First-principles data

GGA-PBEsol gives Mn2GeTe4 [I-42m, No. 121] (remark: without LO-TO splitting) a highest optical phonon frequency at Γ of 222 1/cm.

HSE06+D3(BJ) predicts that GaIn3Se3S [Cm, No. 8] (+1.5% uniaxial deformation along [001], cell otherwise fixed) (remark: without LO-TO splitting) has a highest optical phonon frequency at Γ of 295 1/cm.

r²SCAN predicts that zincblende MgSe ((111)-plane biaxial strain: +2.25%, cell clamped out of plane) (remark: without LO-TO splitting) has a highest optical phonon frequency at Γ of 258 1/cm.

r²SCAN gives ZnHg3Te4 [Amm2, No. 38] (at p = 1 GPa) (remark: without LO-TO splitting) a highest optical phonon frequency at Γ of 165 1/cm.

r²SCAN gives Ga2GeTe [I-42d] (remark: without LO-TO splitting) a highest optical phonon frequency at Γ of 292 1/cm.

r²SCAN predicts that NiRh2MgC [P4/mmm, No. 123] (remark: without LO-TO splitting) has a highest optical phonon frequency at Γ of 531 1/cm.

DFT-LDA gives InMgBr2Cl [P4/mmm, No. 123] (remark: without LO-TO splitting) a highest optical phonon frequency at Γ of 366 1/cm.

GGA-PBEsol predicts that Zn2Pb2MgS5 [R3m, No. 160] (remark: without LO-TO splitting) has a highest optical phonon frequency at Γ of 312 1/cm.

PBEsol0 predicts that Pb5HgSe3Te3 [P3m1] (remark: without LO-TO splitting) has a highest optical phonon frequency at Γ of 146 1/cm.

r²SCAN predicts that antiperovskite Ca3SnO [Pm-3m] (-1.5% uniaxial strain along [111]) (remark: without LO-TO splitting) has a highest optical phonon frequency at Γ of 305 1/cm.

r²SCAN predicts that Co4PtAl5 [P4/mmm] (+3.38% shear strain between [110] and [001]) (remark: without LO-TO splitting) has a highest optical phonon frequency at Γ of 425 1/cm.

PET-MAD-S 1.6 (machine-learned potential) gives CuRhHf4 [P4/mmm, No. 123] (remark: without LO-TO splitting) a highest optical phonon frequency at Γ of 161 1/cm.

r²SCAN gives Ga2NbTiAs2 [P4mm, No. 99] (remark: without LO-TO splitting) a highest optical phonon frequency at Γ of 269 1/cm.

r2SCAN+D3(BJ)-ATM gives MgGeSb2O8 [C2/m, No. 12] (remark: without LO-TO splitting) a highest optical phonon frequency at Γ of 833 1/cm.

SevenNet-l3i5 (machine-learned potential) predicts that Ni2NbSi3 [P-4m2, No. 115] (remark: without LO-TO splitting) has a highest optical phonon frequency at Γ of 385 1/cm.

DFT-LDA predicts that SrCaMgAsP [Cmc21] (remark: without LO-TO splitting) has a highest optical phonon frequency at Γ of 316 1/cm.